Calculated properties

| Crystal | Symmetry | Theory | E_f [eV per atom] |
|---|---|---|---|
| Pd2Hg2Se3S | #1 | optB86b-vdW | -0.23 |